[PBE] hexagonal ZrMo3N4 (#187): electronic density of states near the Fermi level (within about 0.2 eV) = 0.438 states/eV per atom
[PBE] BaSi (Cmcm): electronic density of states near the Fermi level (within about 0.2 eV) = 0.328 states/eV per atom, mean Fermi velocity ⟨vF⟩ = 3.276 10⁵ m/s